Calculated properties

According to HSE06, the (W_{Hf} + Si_{Hf}) complex in monoclinic HfO2 (charge -1, spin 1/2, about C1 symmetry, nucleus: O with 1 Si at 1.67 Å and 2 Hf at 2.11 to 2.19 Å, 4.89 Å from the atom with the most spin) (remark: may be spin-contaminated) has an isotropic ¹⁷O hyperfine coupling a of 62.6 MHz, an axial ¹⁷O hyperfine coupling b (A∥ = a + 2b) of 8.52 MHz, a quadrupole coupling eQVzz/h of ¹⁷O of -3.36 MHz, a field-gradient asymmetry η of 0.56, a net spin on the atom (in its Voronoi cell) of -0.052 electrons and a net s spin on the atom (in its PAW sphere) of -0.007 electrons.
According to HSE06, the (La_{Zr} + Cl_{O}) complex in m-O2Zr (charge +1, spin 1/2, on the O site with 3 Zr at a mean 2.09 Å, about C1 symmetry, nucleus: O with 3 Zr at 2.22 to 2.32 Å and 1 Cl at 2.35 Å, with the most spin) (remark: this charge is never the stable one) has an isotropic ¹⁷O hyperfine coupling a of -51.0 MHz, an axial ¹⁷O hyperfine coupling b (A∥ = a + 2b) of -118 MHz, a quadrupole coupling eQVzz/h of ¹⁷O of -12.7 MHz, a field-gradient asymmetry η of 0.19, a net spin on the atom (in its Voronoi cell) of 0.762 electrons and a net s spin on the atom (in its PAW sphere) of 0.012 electrons.
According to r²SCAN on HSE06 geometries, Ru_{Al} in alpha-Al2O3 [R-3c] (charge -2, spin 1/2, about C1 symmetry, nucleus: O with 3 Al at 1.75 to 1.86 Å and 1 Ru at 2.23 Å, 2.23 Å from the atom with the most spin) (remark: this charge is never the stable one; in a test radical the isotropic part was over 25% off the all-electron value) has an isotropic ¹⁷O hyperfine coupling a of -82.5 MHz and an axial ¹⁷O hyperfine coupling b (A∥ = a + 2b) of -9.86 MHz.